We ran r2SCAN meta-GGA on orthorhombic Ga₂Pd₃Ca (Imma) (spin polarization neglected) and found that its formation energy from the elements is -0.82 eV/atom.